Simulation summary

According to DFT-PBEsol, Ca2VInAl2S8 in P-42m has a net magnetic moment of 0.1 μB/atom. At the DFT (r2SCAN) level, Mo5Fe in C2/m shows a net magnetic moment of 0.5 μB/atom. According to TASK, Cs2KTbCl6 in P4/mmm (P4/mmm configuration, 67% heteroatomic pairs) has a net magnetic moment of 0.6 μB/atom. According to DFT (LDA), MnPd5 in Cmmm has a net magnetic moment of 0.8 μB/atom.